Computed values

HSE06 gives N_O-Ta_Hf in ordered Hf0.5Zr0.5O2 [No. 7] (polar orthorhombic phase, Hf and Zr in alternate (001) planes, charge -1, spin 1/2, on the O site with 2 Hf and 2 Zr at a mean 2.19 Å, about C1 symmetry, nucleus: Ta with 1 N at 2.03 Å and 6 O at 2.06 to 2.35 Å, part of the defect and with the most spin) (remark: transition-metal guests' couplings missed their lab check; much of the isotropic part may be the PAW potential's error; the PAW potential made test molecules' isotropic parts too large; the orbital term is left out, and may be large; the isotropic part lacks core polarization; in a test radical the isotropic part was over 25% off the all-electron value) an isotropic hyperfine coupling constant of ¹⁸¹Ta of -421 MHz.